Computed values

| crystal | case | method | remark | result |
|---|---|---|---|---|
| atomic C on the stepped Ir(211) surface | 1.4 C atoms/nm², most stable site | BEEF-vdW on rescaled rev-vdW-DF2 geometries | the same calculation in rev-vdW-DF2 missed its lab check on pure metals | adsorption energy (C taken from gaseous CH4 minus 2 H2, negative if exothermic) 1.31 eV |
| DMAC (AlMe2Cl) on bare Au(111) | undissociated, 0.86 molecules/nm² | r²SCAN+rVV10 | this method missed its lab check; the real surface's reconstruction is left out | adsorption energy (against half a free [AlMe2Cl]2 molecule) -0.37 eV |
| α-cristobalite SiO2(101) (4.9 single silanols per nm²) with adsorbed AlCl3 | undissociated, 0.61 molecules/nm² | rev-vdW-DF2//r²SCAN+rVV10 | the same calculation in r2SCAN+rVV10 missed its lab check | adsorption energy (against half a free Al2Cl6 molecule) -0.89 eV |
| atomic P on the Si-terminated MnP-type RhSi(011) surface | axes b < a < c, 1.3 P atoms/nm², most stable site | r²SCAN+rVV10 on rescaled rev-vdW-DF2 geometries | the same calculation in rev-vdW-DF2 missed its lab check on pure metals | adsorption energy (P taken from gaseous PH3 minus 3/2 H2, negative if exothermic) -0.95 eV |
| AlMe2Cl adsorbed on a free monolayer of MoS2, with one top S in 16 missing | coverage 0.72 per nm², intact | HSE06-D3//r²SCAN+rVV10 | not checked against measurements | adsorption energy (against half a free [AlMe2Cl]2 molecule) -0.27 eV |
| AlMe2Cl adsorbed on amorphous Al2O3 with 7.2 OH per nm² | undissociated, 0.90 molecules/nm² | rev-vdW-DF2//r²SCAN+rVV10 | not checked against measurements; one small patch, and a learned potential made the glass; the surface is metastable, as it has a lower form; a bond of the surface opens | adsorption energy (against half a free [AlMe2Cl]2 molecule) -1.30 eV |
| Cl adsorbed on Pt(111) | 2.1 Cl/nm², most stable site | r²SCAN+rVV10 on rescaled rev-vdW-DF2 geometries | the same calculation in rev-vdW-DF2 missed its lab check on pure metals | adsorption energy (Cl taken from gaseous HCl minus ½ H2, negative if exothermic) -0.66 eV |
| AlMe3 adsorbed on hydroxylated tetragonal SrTiO3(001), SrO-ended, with 3.3 OH that bridge two Sr and 3.3 lattice OH per nm² | undissociated, 0.83 molecules/nm² | RPBE-D3//r²SCAN+rVV10 | not checked against measurements; the real surface's reconstruction is left out; the surface is metastable, as it has a lower form; a bond of the surface opens | adsorption energy (against half a free Al2Me6 molecule) -1.76 eV |
| AlMe2Cl adsorbed on bare W(110) | coverage 0.88 per nm², intact | rev-vdW-DF2 | the same calculation in r2SCAN+rVV10 missed its lab check; at best metastable, as a reacted form is lower in r2SCAN+rVV10 | adsorption energy (against half a free [AlMe2Cl]2 molecule) -1.43 eV |
| Cl adsorbed on Al-terminated RuAl(100) | 1.4 Cl/nm², most stable site | rev-vdW-DF2 | this method missed its lab check on pure metals | adsorption energy (Cl taken from gaseous HCl minus ½ H2, negative if exothermic) -1.99 eV |
| AlMe2Cl adsorbed on bare GaAs(110) | coverage 0.74 per nm², intact | HSE06-D3//r²SCAN+rVV10 | the same calculation in r2SCAN+rVV10 missed its lab check | adsorption energy (against half a free [AlMe2Cl]2 molecule) -1.11 eV |
| one H2 molecule on free-standing graphene with a divacancy whose 4 rim atoms are replaced by O | - | RPBE-D3(0) on r²SCAN+rVV10 geometries | r2SCAN+rVV10 missed its lab check on the few such cases measured | adsorption energy (in its physisorption well, negative if bound) -0.078 eV |
| H adsorbed on Pd(100) | 1.6 H/nm², most stable site | RPBE on rescaled rev-vdW-DF2 geometries | the same calculation in rev-vdW-DF2 missed its lab check on pure metals | adsorption energy (H taken from gaseous ½ H2, negative if exothermic) -0.30 eV |
| trimethylaluminium adsorbed on the Ge(111) surface with each topmost Ge bonded to a single H | undissociated, 0.80 molecules/nm² | ωB97M-V//r²SCAN+rVV10 | not checked against measurements | adsorption energy (against half a free Al2Me6 molecule) 0.02 eV |
| AlMe3 adsorbed on bare monoclinic HfO2(-111) | undissociated, 0.76 molecules/nm² | r²SCAN+rVV10 | not checked against measurements | adsorption energy (against half a free Al2Me6 molecule) -1.82 eV |
| unpassivated Si(111)-2×2 surface with silicon adatoms | reaction As2(g) → As2* (adsorption of a growth species), lateral cell area of 1.54 nm² | HSE06-D3(BJ)//r²SCAN+rVV10 | not checked against measurements; a bond of the slab itself opens; includes a rearrangement of the surface | adsorption energy (negative if bound) -3.79 eV |
| AlMe3 adsorbed on bare β-Si3N4(0001) | undissociated, 0.67 molecules/nm² | ωB97M-V//r²SCAN+rVV10 | not checked against measurements; the surface is metastable, as it has a lower form; at best metastable, as a reacted form is lower in r2SCAN+rVV10 | adsorption energy (against half a free Al2Me6 molecule) -2.37 eV |
| atomic N on the Si-terminated tetragonal MoSi2(112) surface | 1.2 N/nm², most stable site | rev-vdW-DF2 | this method missed its lab check on pure metals | adsorption energy (N taken from gaseous NH3 minus 3/2 H2, negative if exothermic) -0.10 eV |
| O2/h-BN (single molecule, free-standing monolayer, vacancy of one N and its three neighbours, 6 rim atoms replaced by O) | - | RPBE-D3(0) on r²SCAN+rVV10 geometries | r2SCAN+rVV10 missed its lab check on the few such cases measured | adsorption energy (in its physisorption well, negative if bound) -0.088 eV |
| O adsorbed on Si-terminated NbSi2(10-12) | 1.0 O/nm², most stable site | r²SCAN+rVV10 on rescaled rev-vdW-DF2 geometries | the same calculation in rev-vdW-DF2 missed its lab check on pure metals | adsorption energy (O taken from gaseous H2O minus H2, negative if exothermic) -1.60 eV |
| N-adatom 2×2 surface of GaN(0001), covered with H | reaction AlCH3(g) → AlCH3* (adsorption of a growth species), lateral cell area of 1.05 nm² | ωB97M-V//r²SCAN+rVV10 | not checked against measurements; a bond of the slab itself opens; includes a rearrangement of the surface | adsorption energy (negative if bound) -3.18 eV |
| AlMe2Cl adsorbed on hydroxylated bixbyite Y2O3(111), with 3.1 bridging OH per nm² | coverage 0.52 per nm², intact | rev-vdW-DF2//r²SCAN+rVV10 | not checked against measurements | adsorption energy (against half a free [AlMe2Cl]2 molecule) -2.33 eV |
| AlCl3 adsorbed at the bare (110) facet of InP | undissociated, 0.68 molecules/nm² | r²SCAN+rVV10 | this method missed its lab check | adsorption energy (against half a free Al2Cl6 molecule) -1.67 eV |
| one Xe atom on free-standing monolayer h-BN with a triangular nine-atom hole (six B and three N) whose 9 rim atoms each carry one H | - | RPBE-D3(0) on r²SCAN+rVV10 geometries | r2SCAN+rVV10 missed its lab check on the few such cases measured | adsorption energy (in its physisorption well, negative if bound) -0.200 eV |
| AlMe3 adsorbed on bare Ta(110) | coverage 0.81 per nm², intact | r²SCAN+rVV10 in VASP | this method missed its lab check; at best metastable, as a reacted form is lower in r2SCAN+rVV10 | adsorption energy (against half a free Al2Me6 molecule) -1.59 eV |
| AlMe3 adsorbed on bare anatase TiO2(101) | undissociated, 0.86 molecules/nm² | RPBE-D3//r²SCAN+rVV10 | not checked against measurements | adsorption energy (against half a free Al2Me6 molecule) -0.96 eV |
| AlMe3 adsorbed on bare TiN(111), ending in Ti | undissociated, 1.08 molecules/nm² | vdW-DF2 | the same calculation in r2SCAN+rVV10 missed its lab check; the program warned about an electronic state; may include a change of the slab's magnetic state; at best metastable, as a reacted form is lower in r2SCAN+rVV10 | adsorption energy (against half a free Al2Me6 molecule) -1.21 eV |
| AlMe2Cl adsorbed on hydroxylated monoclinic ZrO2(-111), with 2.3 terminal OH, 2.3 bridging OH and 2.3 H2O per nm² | undissociated, 0.75 molecules/nm² | ωB97M-V//r²SCAN+rVV10 | not checked against measurements; a bond of the surface opens | adsorption energy (against half a free [AlMe2Cl]2 molecule) -1.60 eV |
| TMA on the clean In0.5Ga0.5As(110) surface | undissociated, 0.69 molecules/nm² | RPBE-D3//r²SCAN+rVV10 | the same calculation in r2SCAN+rVV10 missed its lab check; the alloy is an ordered stand-in | adsorption energy (against half a free Al2Me6 molecule) -0.57 eV |
| one O2 molecule on free-standing monolayer 1H-WS2 with two S vacancies, one in each face and as close as they can be | - | r²SCAN+rVV10 | r2SCAN+rVV10 missed its lab check on the few such cases measured; the molecule can also react with the sheet | adsorption energy (in its physisorption well, negative if bound) -0.168 eV |
| AlCl3 adsorbed on bare zinc-blende ZnS(110) | undissociated, 0.82 molecules/nm² | rev-vdW-DF2//r²SCAN+rVV10 | the same calculation in r2SCAN+rVV10 missed its lab check | adsorption energy (against half a free Al2Cl6 molecule) -1.15 eV |
| TMA on the clean MgO(100) surface | undissociated, 0.71 molecules/nm² | HSE06-D3//r²SCAN+rVV10 | not checked against measurements | adsorption energy (against half a free Al2Me6 molecule) -1.79 eV |